[HSE06] SrPd2In in P63/mmc (remark: doubtful: it includes the strain energy of another functional's geometry): formation energy per atom = -0.79 eV per atom
[WC] PdPtNi3GeSi3 in Pm: formation energy per atom = -0.43 eV per atom
[r2SCAN] silver(I) sulfide in P2_12_12_1: formation energy per atom = -0.12 eV per atom [lab value: Ag2S (acanthite, P21/c): formation enthalpy = -32.6 kJ/mol (298.15 K)]
[HSE06] La3AgAu in Cmcm: formation energy per atom = -0.42 eV per atom
[PBEsol] CaY2O4 in Cmcm: formation energy per atom = -3.45 eV per atom
[PET-OMAD-S (machine-learned potential)] BaCa4Te5 in C2/m: formation energy per atom = -1.66 eV per atom
[PET-MAD-S 1.6 (machine-learned potential)] Ta2Mo4BC3 in Amm2: formation energy per atom = -0.03 eV per atom
[PET-OMAD-S (machine-learned potential)] HfZrNb2Se6Te2 in Pm (remark: doubtful: it includes the strain energy of another functional's geometry): formation energy per atom = -0.95 eV per atom
[SCAN+rVV10] UMoC2 in Pnma (remark: doubtful: it includes the strain energy of another functional's geometry): formation energy per atom = -0.29 eV per atom
[LDA] NiSeS5F2 in P1: formation energy per atom = -0.66 eV per atom
[revTPSS] Nb4Co4SiGe3 in P-43m: formation energy per atom = -0.57 eV per atom
[TM] Zr5GaCd2 in I4/mcm (remark: doubtful: it includes the strain energy of another functional's geometry): formation energy per atom = -0.22 eV per atom
[PBEsol] Nb3VMo2Si2 in Pmm2: formation energy per atom = -0.45 eV per atom
[r2SCAN+D3(BJ)-ATM] Ca2BiF in P21/c: formation energy per atom = -2.27 eV per atom
[PBEsol] PtNi2Cu4 in R3m: formation energy per atom = 0.01 eV per atom
[r2SCAN+D3(BJ)] Nb2AgF12 in P-1, sheet, 1 layer: formation energy per atom = -2.88 eV per atom